DFT results

Compound & Symmetry & Case & Method & Remark & ΔE_sub [eV] \\
\hline
CuBS2 & I-42d, tetragonal & chlorine on the sulfur site, substituted fraction x = 1/16 & MS2 & doubtful: it includes the strain energy of another functional's geometry & 1.65 \\
KCdSb & P4/nmm & Te substituting for Sb, 1 in 8 & TPSS & doubtful: it includes the strain energy of another functional's geometry & -0.58 \\
GeFe2O4 & I41/amd, tetragonal & indium on the germanium site, substituted fraction x = 1/4 & MS2 & doubtful: it includes the strain energy of another functional's geometry & 0.28 \\
Ge5Si11 & Pm, monoclinic & gallium on the germanium site (site 3 of 5), substituted fraction x = 1/10 & rVV10 & doubtful: it includes the strain energy of another functional's geometry & 0.25 \\
Si4GeC3 & P-43m, cubic & aluminum on the silicon site, substituted fraction x = 1/16 & rSCAN & doubtful: it includes the strain energy of another functional's geometry & 0.25 \\
Al4As3P & P-43m & Sn substituting for Al, 1 in 16 & r2SCAN & doubtful: it includes the strain energy of another functional's geometry & 2.26 \\
Hf2Zr2N3 & R3m, rhombohedral & oxygen on the nitrogen site (next to 3 Hf and 3 Zr), (0001) biaxial strain ε∥ = -0.8% (ordered-cell indexing), 1 of 12 sublattice sites & MACE-MPA-0 (machine-learned potential) & - & -1.54 \\
TaMoS2Se2 & P-6m2, hexagonal & iodine on the selenium site, substituted fraction x = 1/8 & LDA & doubtful: it includes the strain energy of another functional's geometry & 0.28 \\
PbSiC2 & R3m, rhombohedral & antimony on the lead site, (0001) biaxial strain ε∥ = -1% (ordered-cell indexing), 1 of 7 sublattice sites & PBE & doubtful & -0.68 \\
W2MoN3 & P-6m2 & Ta substituting for W, 1 in 8 & r2SCAN & - & -2.56 \\
AlB2-type HfB2 & - & vanadium on the hafnium site, substituted fraction x = 1/8 & r2SCAN & - & 1.63 \\
ZnGaPS & R3m, rhombohedral & nitrogen on the sulfur site, substituted fraction x = 1/7 & PET-OMat-S (machine-learned potential) & - & 2.02 \\
CdIn2Se4 & P-42m & Cl substituting for Se, 1 in 16 & LDA & - & 0.04 \\
diamond cubic Si & Fd-3m, cubic & aluminum at a substitutional site, substituted fraction x = 1/32 & SCAN & doubtful: it includes the strain energy of another functional's geometry & 0.93 \\
marcasite-type RuAs2 & Pnnm & Sn substituting for As, 1 in 16 & PBEsol & - & 1.19 \\
Pt3Zn3Al2 & Pm, monoclinic & silicon on the aluminum site (12-fold site), substituted fraction x = 1/8 & LDA & doubtful: it includes the strain energy of another functional's geometry & 0.93 \\
BiCuSeO & P4/nmm, tetragonal & bromine on the selenium site, substituted fraction x = 1/8 & PBE & - & 0.11 \\
BaSrO2 & P4/mmm, tetragonal & cesium on the barium site, substituted fraction x = 1/8 & PBE & - & 4.05 \\
NbSn2S6 & P-3m1, trigonal & phosphorus on the sulfur site (site 3 of 3), substituted fraction x = 1/24 & r2SCAN+D3(BJ) & - & 1.53 \\
Sn4Se7S & P3m1, trigonal & antimony on the selenium site (site 3 of 3), substituted fraction x = 1/21 & r2SCAN+rVV10 & doubtful: it includes the strain energy of another functional's geometry & 1.91 \\
Sb2Se2Te & - & arsenic on the tellurium site in a sheet, substituted fraction x = 1/7 & PET-OMat-S (machine-learned potential) & - & 0.80 \\
ScGaN2 & R-3m & O substituting for N, 1 in 14 & PBEsol & doubtful: it includes the strain energy of another functional's geometry & -2.09 \\
ScInGa2O6 & P-3m1, trigonal & germanium on the gallium site, substituted fraction x = 1/6 & PET-OMat-S (machine-learned potential) & - & 1.36 \\
IrO2 & P42/mnm, tetragonal & nitrogen on the oxygen site, substituted fraction x = 1/16 & PBE & - & 1.73 \\